Simulation summary

AlHf$_4$C$_2$Se (P$\bar{6}$m2) was studied in DFT (PBEsol) (remark: without LO-TO splitting), where its ω$_{max}$(Γ) equals 603 cm⁻¹. The (010) surface of Y6Zn5Al (Cmmm) (15.0 Å film) was studied in optPBE-vdW, where its calculated energy band gap equals 0.0 eV. A neutral Rh vacancy (site 3 of 3) in Rh5Pt2 (I4/mmm) (35-atom cell, Rh-rich) was studied in SOGGA (remark: doubtful: it includes the strain energy of another functional's geometry), where its energy of formation equals 2.5 eV. Within rev-vdW-DF2, the NbHf$_3$VC$_5$(010) surface (Imm2) (9.0 Å thick film) is found to have a work function Φ of 4.2 eV. Within hybrid DFT (HSE06), the (110) surface of Sc2TiZn3 (P4/mmm) (4.6 Å film) (remark: doubtful: it includes the strain energy of another functional's geometry) is found to have a surface energy γ of 1.6 J m⁻². A neutral Ta vacancy in NbTaHf$_2$C$_4$ (R$\bar{3}$m) (32 atoms per supercell, pure elements as reference) was studied in hybrid DFT (HSE06) (remark: doubtful: it includes the strain energy of another functional's geometry), where its energy of formation equals 7.6 eV. HCuTlSeO5 (P21/m) was studied in HISS (remark: not the ground state), where its calculated energy gap between occupied and unoccupied states equals 4.422 eV and its maximum local spin moment equals 0.810 μB. Cu on the Zn site (Cu_Zn) in K2ZnBr4 (P21/m) (dopant: Cu, 12.5%) was studied in PBE0-1/3, where its calculated energy gap between occupied and unoccupied states equals 3.651 eV, its net magnetic moment of the simulation cell (spin only) equals 1 μB and its maximum local spin moment equals 0.690 μB. A neutral interstitial H atom in CdCu$_4$Yb (F$\bar{4}$3m) (24 atoms per supercell, pure elements as reference) was studied in DFT (r2SCAN), where its energy of formation equals 0.3 eV. A S-on-Cl substitution (12-fold site) in SrBa$_2$Cl$_6$ (P$\bar{6}$2m) (8.33% S-doped) was studied in hybrid DFT (HSE06), where its calculated width of the largest electronic gap close to E$_F$ equals 2.675 eV, its calculated energy gap between occupied and unoccupied states equals 1.891 eV and its net magnetic moment of the simulation cell (spin only) equals 1 μB. ZrNbIr10 (C2/m) was studied in DFT (r2SCAN), where its V/N equals 15 Å^3/atom. Within DFT-LDA, a Pb-on-Si substitution (site 5 of 5) in Sn$_3$Si$_5$C$_6$Ge$_2$ (P1) (sublattice concentration 1/10) (remark: doubtful: it includes the strain energy of another functional's geometry) is found to have a substitution energy E$_{sub}$ of 1.5 eV. the In$_3$AsSSe$_2$(100) surface (Pmn2$_1$) (10.3 Å thick film) was studied in hybrid DFT (HSE06), where its calculated min. direct gap equals 1.833 eV. The (001) surface of Sc5TiIn6 (Immm) (6.6 Å film) was studied in DFT (PBEsol), where its surface energy γ equals 1.1 J m⁻². the V$_2$BaF$_6$(10$\bar{1}$1) surface (P$\bar{3}$1m) (14.3 Å thick film) was studied in hybrid DFT (HSE06) (remark: not the ground state), where its magnetization M equals 0.7 Bohr magnetons per atom. A neutral Mg vacancy (10-fold site) in In$_3$RhMg$_2$ (Pmma) (simulation box of 24 atoms) was studied in r2SCAN+D3(BJ)-ATM, where its near-Fermi-level density of states (DOS, window half-width ≈ 0.4 eV) equals 0.388 states/eV per atom. the AlAu$_2$Ti(110) surface (P4/mmm) (6.5 Å thick film) was studied in PBEsol+DMFT, where its calculated energy band gap equals 0.0 eV. Within rev-vdW-DF2, a neutral Ba vacancy in CoFeBaP$_2$ (I$\bar{4}$m2) (25 atoms per supercell, pure elements as reference) (remark: doubtful: it includes the strain energy of another functional's geometry) is found to have an energy of formation of 2.7 eV. the Ir$_4$Fe$_3$Cr(100) surface (I4/mmm) (3.7 Å thick film) was studied in DFT (r2SCAN) (remark: doubtful), where its magnetization M equals 1.2 Bohr magnetons per atom. Within PBEsol+SOC, the fcc NpH$_2$(111) surface (11.8 Å thick film) (remark: not the ground state; doubtful: differences from other cells or methods may come from unequal k-meshes, smearings or other settings) is found to have a near-Fermi-level density of states (DOS, window half-width ≈ 0.2 eV) of 1.450 states/eV per atom, a maximum local spin moment of 3.495 μB and a highest atom-resolved orbital moment m$_L$ in absolute value of 2.895 μB. Within rev-vdW-DF2, a neutral Ta vacancy (14-fold site) in Ta4V3 (P6/mmm) (28-atom cell) is found to have a near-Fermi-level density of states (DOS, window half-width ≈ 0.4 eV) of 1.117 states/eV per atom. Within DFT-LDA, the (11-20) surface of In2Al3P3Sb2 (R3m) (4.2 Å film) (remark: doubtful: it includes the strain energy of another functional's geometry) is found to have a surface energy γ of 0.6 J m⁻². Within r2SCAN+rVV10, CrMo$_4$V$_8$ (C2/m) is found to have a V/N of 14 Å^3/atom. the Os$_2$NpSi$_2$(100) surface (I4/mmm) (6.2 Å thick film) was studied in hybrid DFT (HSE06), where its magnetization M equals 0.8 Bohr magnetons per atom. Within DFT (PBEsol), the (001) surface of Ta2W (Cmcm) (9.2 Å film) is found to have a work function Φ of 4.9 eV. A neutral N vacancy (site 5 of 7) in Ga6AlN7 (Cm) (28-atom cell) was studied in hybrid DFT (HSE06), where its calculated width of the largest electronic gap close to E$_F$ equals 2.568 eV and its calculated energy gap between occupied and unoccupied states equals 0.000 eV. Within hybrid DFT (HSE06), the BiCs$_2$F$_6$(111) surface (Fm$\bar{3}$m) (16.1 Å thick film) (remark: doubtful: the average over energy may be far from the value at the Fermi level itself, and can even change the other way) is found to have a near-Fermi-level density of states (DOS, window half-width ≈ 0.2 eV) of 0.520 states/eV per atom. the ordered MgS$_{0.8}$Se$_{0.2}$(100) surface (I4/mmm) (3.7 Å thick film) was studied in SG4, where its surface energy γ equals 0.7 J m⁻². CdZn$_2$Be$_2$SSe$_4$ (Imm2) was studied in DFT (r2SCAN), where its hole effective mass (harmonic mean over directions) equals 0.680 mₑ and its ΔE$_{mix}$ vs. Imm2 Be$_2$Cd$_3$SSe$_4$ and Imm2 Be$_2$Zn$_3$SSe$_4$ equals 7.068 meV/atom. PdPt (P$\bar{6}$m2) was studied in DFT (r2SCAN), where its cell parameter a equals 2.732 angstrom, its c-axis lattice parameter equals 4.691 angstrom, its volumetric mass density equals 16.51 g/cc, its average nearest-neighbor distance equals 2.732 angstrom and its shortest interatomic distance d$_{min}$ equals 2.732 angstrom. La2PbSnO6 (R3) was studied in DFT (r2SCAN), where its K$_0$ equals 97 GPa. the Au$_2$Rb$_2$SeTe(010) surface (Amm2) (14.0 Å thick film) was studied in SG4 (remark: doubtful: the cells may differ in a second way, such as a distortion that only some of them made, so their differences needn't come from the stated change), where its ionization potential equals 4.3 eV.